{"compound": "CoCu2Al3", "space_group": "Fmm2", "method": "DFT-PBE", "mean density of states in a window of roughly ±0.2 eV centred on EF [states/eV per atom]": 0.541}
{"compound": "CuGaO2", "space_group": "Cmc21", "system": "+1% biaxial strain in the (001) plane", "method": "rev-vdW-DF2", "remark": "doubtful", "mean density of states in a window of roughly ±0.2 eV centred on EF [states/eV per atom]": 0.118}
{"compound": "MoAg", "space_group": "P-6m2", "system": "lattice parameters set to CoAg values", "method": "TPSS", "mean density of states in a window of roughly ±0.2 eV centred on EF [states/eV per atom]": 0.654, "mean Fermi speed [10⁵ m/s]": 6.330}
{"compound": "WAsBr", "system": "sheet, -1% biaxial strain in its plane", "method": "DFT-PBEsol", "mean density of states in a window of roughly ±0.2 eV centred on EF [states/eV per atom]": 0.216, "strain energy Es [meV per atom]": 2.434, "average in-plane stress (tensile positive) [N/m]": -1.228}
{"compound": "HfTiC2", "space_group": "R-3m", "system": "-2.25% (0001) biaxial strain", "method": "DFT-PBE", "mean density of states in a window of roughly ±0.2 eV centred on EF [states/eV per atom]": 0.148, "strain energy Es [meV per atom]": 20.17, "mean biaxial stress (tension positive) [GPa]": -12.66}
{"compound": "TaMoS4", "space_group": "P-6m2", "method": "PW91", "mean density of states in a window of roughly ±0.2 eV centred on EF [states/eV per atom]": 0.386}
{"compound": "CuZnPI", "space_group": "Pmm2", "system": "at a pressure of 1 GPa", "method": "DFT-PBEsol", "mean density of states in a window of roughly ±0.2 eV centred on EF [states/eV per atom]": 0.361, "mean Fermi speed [10⁵ m/s]": 4.742}
{"compound": "Fe3PtNi4", "space_group": "R-3m", "system": "+2.25% (0001) biaxial strain", "method": "DFT-PBE", "mean density of states in a window of roughly ±0.2 eV centred on EF [states/eV per atom]": 1.010, "spin polarization around the Fermi energy [%]": -68.97, "largest single-site spin moment (m_max) [μB]": 2.695}
{"compound": "Mn3FeSi4", "space_group": "R3", "system": "[0001], [11-20] shear strain component = +4.5%", "method": "revPBE", "mean density of states in a window of roughly ±0.2 eV centred on EF [states/eV per atom]": 1.099, "strain energy Es [meV per atom]": 8.832, "stress in shear [GPa]": 5.518}
{"compound": "MoReS2Te2", "space_group": "P3m1", "system": "uniaxially strained by -0.8% along [0001]", "method": "PBE+D3(BJ)", "mean density of states in a window of roughly ±0.2 eV centred on EF [states/eV per atom]": 0.429, "strain energy Es [meV per atom]": 0.318, "uniaxial stress (+ tensile, − compressive) [GPa]": -0.600}
{"compound": "CdSi2", "space_group": "R-3m", "method": "r2SCAN+D4", "mean density of states in a window of roughly ±0.2 eV centred on EF [states/eV per atom]": 0.301}
{"compound": "CaMnFeP2", "space_group": "I-4m2", "system": "+2% (001) biaxial strain", "method": "WC", "mean density of states in a window of roughly ±0.2 eV centred on EF [states/eV per atom]": 0.819, "strain energy Es [meV per atom]": 10.36, "mean biaxial stress (tension positive) [GPa]": 5.843}
{"compound": "Pb2NbSnO6", "space_group": "I4/m", "method": "DFT (r2SCAN)", "mean density of states in a window of roughly ±0.2 eV centred on EF [states/eV per atom]": 0.571}
{"compound": "LaIr3Si2", "space_group": "P6/mmm", "method": "DFT (r2SCAN)", "mean density of states in a window of roughly ±0.2 eV centred on EF [states/eV per atom]": 0.235}
{"compound": "Nb3V2CN4", "space_group": "Amm2", "system": "+4.5% (010) biaxial strain", "method": "DFT-PBE", "mean density of states in a window of roughly ±0.2 eV centred on EF [states/eV per atom]": 0.428}
{"compound": "PbSrHfNbO6", "space_group": "F-43m", "system": "biaxially strained by -1.5% in the (001) plane, cell otherwise fixed", "method": "PW91", "mean density of states in a window of roughly ±0.2 eV centred on EF [states/eV per atom]": 0.315}